Computed values

[a mean-field microkinetic model on r2SCAN+rVV10//rev-vdW-DF2 (worse than guessing on published processes)] thermal ALD of Rh on Rh(111) from [RhCl(CO)2]2, then O2, then CH3OH, doses: 10 Pa for 2 s then 100 Pa for 10 s then 100 Pa for 10 s, with 5 s purges (remark: this model missed its lab check; the model has no sink for the precursor's carbon, so any that stays limits growth; no sign that the precursor is stable; the slab's lower magnetic state isn't used): maximum ALD window temperature in a 50–400 °C scan = 325 °C
[a mean-field microkinetic model on rev-vdW-DF2 (worse than guessing on published processes)] WSi2 film grown by thermal ALD from sequential WCl5 and SiH3Cl exposures, in that order, on Si-terminated tetragonal-phase WSi2(112), doses: 10 Pa for 2 s then 100 Pa for 10 s, with 5 s purges (remark: this model missed its lab check; some by-products' volatility is assumed; whether it grows is reversed if a metal atom can join or leave the film with one halogen; saturation is unsure, as dense layers rebuild the surface; rests on which adsorbates are assumed to crowd each other; the precursor may go on decomposing, so the real window may end far lower; the film may be impure; by-products leave only because the model's crowding weakens their binding; a dose's limit may be the assumed depth at some temperatures): maximum ALD window temperature in a 50–400 °C scan = 400 °C
[a mean-field microkinetic model on RPBE//rev-vdW-DF2 (worse than guessing on published processes)] thermal ALD of ruthenium on Ru(0001) with RuCp(CO)2Et as the precursor and O2 as the co-reactant, doses: 10 Pa for 2 s then 100 Pa for 10 s, with 5 s purges (remark: this model missed its lab check; the model has no sink for the precursor's carbon, so any that stays limits growth; no sign that the precursor is stable; near this end, etching may be this functional's error): maximum ALD window temperature in a 50–400 °C scan = 350 °C
[a mean-field microkinetic model on rev-vdW-DF2 (worse than guessing on published processes)] Ir(acac)3-based thermal ALD of iridium on iridium (111) with N2O as the reactant gas, doses: 10 Pa for 2 s then 100 Pa for 10 s, with 5 s purges, acac: acetylacetonate (remark: this model missed its lab check; the model has no sink for the precursor's carbon, so any that stays limits growth; no sign that the precursor is stable; rests on which adsorbates are assumed to crowd each other; the precursor may go on decomposing, so the real window may end far lower; the film may be impure; near this end, the outcome rests on a by-product's vapour pressure, which is very unsure; near this end, etching may be this functional's error): maximum ALD window temperature in a 50–400 °C scan = 350 °C